1. ordered Sc0.5Al0.5N (space group R3m, no. 160): PBE0 computed width of the largest electronic gap close to E_F 4.972 eV, computed energy separation between the highest filled and lowest empty states 4.972 eV